| Compound | Symmetry | Case | Functional | Remark | Result |
|---|---|---|---|---|---|
| Cl-covered Ge(111) | - | reaction PH3(g) + Cl* → PH2* + HCl(g) (exchange with a surface group; the two bonds swap partners) at a surface Ge atom, 1.25 nm² cell | HSE06-D3(BJ)//r²SCAN+rVV10 with a ωB97M-V cluster correction | not checked against measurements; a higher saddle may lie on the way; the saddle covers only a later part of the step | transition-state energy relative to the adsorbed state 1.60 eV; E_TS − E(separated reactants) 1.45 eV; reverse reaction barrier relative to the adsorbed product state 1.51 eV; overall energy barrier including desorption (largest rise from any state to a later one) 1.60 eV |
| isolated system of one neutral boron atom and one neutral copper atom | - | lowest electronic state found, relative to the separate atoms | scalar-relativistic Hartree-Fock | not checked against measurements | V(r = 0.35 Å) 815.1 eV; V(r = 0.4 Å) 586.1 eV; V(r = 0.45 Å) 429.7 eV; V(r = 0.5 Å) 316.4 eV; V(r = 0.6 Å) 170.8 eV; V(r = 0.7 Å) 93.42 eV |
| beta-Si3N4 | P63/m, No. 176 | Va_N–C_Si complex, in its lowest form at each charge | HSE06 hybrid DFT | the supercell may bias an open shell's anisotropy; not checked against measurements | CTL (+1/0) referenced to the valence band edge, cell volume changed hydrostatically by -1.5% 3.108 eV; CTL (+1/0) referenced to the valence band edge, cell volume changed hydrostatically by +1.5% 3.102 eV; (+1/0) charge transition level above the VBM at -2% biaxial strain in the (001) plane 3.056 eV; (+1/0) charge transition level above the VBM at +2% biaxial strain in the (001) plane 3.145 eV; defect level E(+1/0) − E_v in the most stable orientation, uniaxially stressed along [100] to -1% strain 3.075 eV; defect level E(+1/0) − E_v in the most stable orientation, uniaxially stressed along [100] to +1% strain 3.095 eV |
| hydroxylated (-111) face of monoclinic-phase ZrO2 bearing 4.5 bridging OH groups per square nanometer | - | surface Zr atom (bonded to 6 O; 1.4 Å below the adsorbate-free surface's top heavy atom) beside the adsorbed product of the step O-H* + O-Hf(C5H5)(NMe2)2* → (O)2Hf(C5H5)(NMe2)* + HNMe2 (earlier: HfCp(NMe2)3 binds at O-H and loses NMe2 as HNMe2), coverage 0.75 per nm² | r²SCAN+rVV10 | the product may have lower forms | Zr-O bond length (min) 1.97 angstrom; largest bonded Zr–O distance 2.21 angstrom |
| clean Mo(110) surface | - | tricarbonyl(trimethylenemethane)ruthenium adsorbed on a full inhibitor layer of bis(dimethylamino)dimethylsilane (bound by SiMe2(NMe2)2 → SiC6H17N2* + ½ H2; 2.0 per nm²), less one molecule per cell,, 1.54 nm² cell, gas at 10 Pa | transition-state theory on optB88-vdW//r²SCAN+rVV10 | not checked against measurements; the adsorbed molecule has taken so much charge that it has all but reacted; the inhibitors move aside, over an unknown barrier; with estimated vibrations | log10 θ_eq of the intact molecule at 250 °C, neglecting reactions 0.0 |
| A-type La2O3 | - | Co_i, in the lowest form on its migration path | HSE06 hybrid DFT | a rival form or path lies close; not checked against measurements | V_rel (q = 0) 21.8 Å³ |
| amorphous InGaZnO4 with a low mass density of 5.24 g cm⁻³ | - | O atom (bonded to 1 Ga and 3 Zn at 1.85 to 2.43 Å), defect-free, quenched sample 3 | LAK on r²SCAN geometries | such values missed their lab check; a learned potential made the glass | C_Q(¹⁷O) 3.86 MHz |
| a-SiO2 with a surface OH coverage of 4.1 per nm² | - | reaction OctSH → C8H17S* + H* (by S-H scission, opening one of the surface's Si-O bonds; OctSH = 1-octanethiol), 2.90 nm² cell | rev-vdW-DF2//r²SCAN+rVV10 | not checked against measurements; one patch of a glass that a learned potential made; the slab has a lower form | ΔE_r for forming the adsorbed products from the non-interacting reactants, with the surface annealed -0.20 eV |
| ScAl7N8 | Cm | interstitial H, an ordered alloy, with the pure elements as reservoirs | rev-vdW-DF2 with HSE06 band edges | a lower state may be missing; not checked against measurements | defect formation energy at mid-gap 0.94 eV; equilibrium charge state for a mid-gap Fermi level 1 e |
| corundum (Al2O3) | - | C_Al–C_Al complex, charge +2, Ci symmetry, local vibrational mode: the 4th highest of 6, shared by the defect's C and C | r2SCAN meta-GGA | - | inclination to the c axis of the motion of the other atom of the defect's carbon pair 89 ° |
| one manganese atom on free-standing monolayer 1H-MoSe2 with a vacancy of one molybdenum and three of its selenium neighbours (cut from the upper face) | - | where it lands from above, in a periodic sheet of 77 atoms | r²SCAN+rVV10 | - | highest occupied molecular orbital (HOMO) energy with respect to the vacuum on the atom's side of the sheet -5.35 eV; lowest unoccupied eigenvalue aligned to the electrostatic vacuum potential on the atom's side -4.90 eV |
| TiSi | Pnma, No. 62 | Ni_Ti | PBEsol + defect scattering theory | not checked against measurements; only the initial slope, as a whole at.% may add far less | Δρ_0,avg/c in the dilute limit 151 μΩ cm per at.% |